V3Fe (P4/mmm) by r²SCAN → colour CIELAB (L*) 82, colour CIELAB (a*) 0.00, colour CIELAB (b*) 6, colour CIELAB (C*) 6
Y₂MnGa₁₀ (No. 139) by r²SCAN → field gradient Vzz (Y) 4.78 ×10²¹ V/m², field gradient's asymmetry (Y) 0.00, field gradient Vzz (Mn) -3.27 ×10²¹ V/m², field gradient's asymmetry (Mn) 0.00, quadrupole coupling size (Mn) 26.1 MHz, highest NQR line (Mn) 7.82 MHz
Sr₂ScCrO₆ (No. 12) by r2SCAN+U → electron mass (at 4° from the normal to the bc plane) 0.86 m_e, electron mass (at 4° from c) 1.9 m_e, electron mass (along b) 2.0 m_e
CsBO2 (R-3c) by r²SCAN → mean electron effective mass 0.54 electron masses